Computed values

When Te-doped AlP (F-43m, 3.8×10²⁰ cm⁻³, 1.56% of P sites substituted) (periodic dopants in the neutral charge state, lattice vectors of the r2SCAN-relaxed undoped host, spin-orbit effects omitted) is calculated with LAK on r2SCAN geometries (remark: not checked against measurements), the Fermi level above the conduction band edge (undoped host with as many electrons in rigid bands) is 0.214 eV and the density of states at the Fermi level (undoped host with as many electrons in rigid bands) is 2.9e+21 per eV per cm³.
When wz-CdS (P6_3mc) with In substituting on 6.25% of the Cd sites, 1.2×10²¹ cm⁻³ (non-SOC calculation, ordered array of charge-neutral dopants, undoped r2SCAN+rVV10 cell parameters) is calculated with LAK on r2SCAN geometries (remark: not checked against measurements; the Fermi level is uncertain), the Fermi level above the conduction band edge is 1.185 eV.
We ran LAK on r2SCAN geometries on rhombohedral (R3m) InGaZnO4 in which 4% of the Ga is replaced by Ge ([Ge] = 4.9×10²⁰ cm⁻³) (crystal with separate Ga and Zn layers, neutral dopants in a periodic supercell, undoped r2SCAN lattice parameters, without SOC) (remark: not checked against measurements) and found that its Fermi level above the conduction band edge (undoped host with as many electrons in rigid bands) is 0.762 eV and its density of states at the Fermi level (undoped host with as many electrons in rigid bands) is 1.2e+21 per eV per cm³.
We ran HSE06 on r2SCAN geometries on rhenium-doped In2O3 (Ia-3) containing 9.5×10²⁰ cm⁻³ of substitutional Re_In (3.12% of that sublattice) (charge-neutral periodic doping, site bonded to 6 oxygen atoms, cell fixed to the undoped r2SCAN lattice, dopant site symmetry -3, no spin-orbit interaction) (remark: not checked against measurements) and found that its Fermi level above the conduction band edge (undoped host with as many electrons in jellium) is 1.230 eV.
When InSb (F-43m) with Si on 1.56% of the In sites (2.3×10²⁰ cm⁻³) (periodic array of neutral dopants, at the undoped r2SCAN+rVV10 lattice, no spin-orbit coupling) is calculated with TASK on r2SCAN geometries (remark: not checked against measurements; the sampled k-points may miss some valleys), the Fermi level above the conduction band edge (undoped host with as many electrons in jellium) is 0.898 eV.